Crystal, Space group, Functional, Effective mass of electrons [m_0]
Na2ZnS2, Ibam, LDA, 0.23
rutile GeO2, P42/mnm, PBEsol, 0.21